Computed values

We ran LAK on r2SCAN geometries on an In atom (bonded to 6 O; 3.83 Å from the defect) at an O vacancy holding one H (charge +1; as H on metal; the missing O was bonded to 1 In, 1 Ga and 2 Zn; nearest metals Ga at 2.0 Å, Zn at 2.2 Å, Zn at 2.4 Å, In at 3.0 Å and Ga at 3.1 Å) in amorphous-phase InGaZnO4 (remark: such values missed their lab check, which had only other elements; a learned potential made the glass) and found that its ¹¹⁵In nuclear quadrupole coupling constant (C_Q) is 160 MHz.